First-principles data

SiB3(010)/CuGaTe2(110) interface
functional: r2SCAN+rVV10 with HSE06 band edges
Ev(film) - Ev(substrate): -0.572 eV
Ec(film) - Ec(substrate): 0.418 eV

TiTc(111) on a Cu(111) substrate
functional: r2SCAN+rVV10
ideal work of separation (W_sep): 3.51 J/m²
shortest interatomic distance across the interface: 2.42 Å
contact potential Vc: -0.597 eV